Calculated properties

DFT-LDA gives orthorhombic magnesium chromite (Cmc2<sub>1</sub>) (remark: doubtful) an electron effective mass m* of 3.32 m0.
WC predicts that monoclinic In<sub>4</sub>SeS<sub>3</sub> (Pm) ([001]–[010] shear strain: +3.6%) (remark: doubtful: the k-points may have missed a band edge, or a crossing of bands) has an electron effective mass m* of 0.31 m0.